Calculated properties

Crystal, Space group, System, Theory, Remark, Result
2×1-reconstructed clean Ge(001), -, "neutral B atom on Ge's site, surface supercell of 1.28 nm²", HSE06-D3(BJ)//r²SCAN+rVV10, r2SCAN+rVV10 missed its lab check, segregation energy from the ninth atomic layer to the top atomic layer (negative if favourable) 0.07 eV; segregation energy from the ninth atomic layer to the third atomic layer (between the dimer rows) (negative if favourable) 0.29 eV; segregation energy from the ninth atomic layer to the third atomic layer (under a dimer row) (negative if favourable) 0.02 eV; segregation energy from the ninth atomic layer to the fourth atomic layer (between the dimer rows) (negative if favourable) 0.19 eV; segregation energy from the ninth atomic layer to the fourth atomic layer (under a dimer row) (negative if favourable) -0.20 eV; segregation energy from the ninth atomic layer to the sixth atomic layer (negative if favourable) -0.02 eV
c-Si, -, "Hf interstitial (Hf_{i}), charge +2, spin 1, about C3v symmetry, nucleus: Si with 4 Si at 2.33 to 2.52 Å and 1 Hf at 2.52 Å, 2.52 Å from the atom with the most spin, mean of 3 alike", PBEsol on HSE06 geometries, the ground state is unsure; the isotropic part lacks core polarization, isotropic ²⁹Si hyperfine coupling a -20.7 MHz; axial ²⁹Si hyperfine coupling b (A∥ = a + 2b) -0.41 MHz
BN, F-43m, "interstitial O, charge -2, no free-carrier scattering, 1e20 defects/cm³", PBEsol (partly with r²SCAN force constants) + T-matrix and Boltzmann transport, the same calculation in r2SCAN missed its lab check on dopants that give free carriers; the defect's scattering is probably a little low, lattice thermal conductivity at 200 K 589 W/(m K); lattice thermal conductivity at 400 K 243 W/(m K); lattice thermal conductivity at 600 K 196 W/(m K)
Cu-site Si at the symmetric tilt grain boundary with (101) boundary plane and [010] tilt axis in θ-CuAl2, -, 0.92 nm² per solute atom, DFT (r2SCAN), not checked against measurements; a lower structure of the clean boundary exists, segregation energy from a substitutional site in bulk CuAl2 (negative if bound) (most stable site) 0.08 eV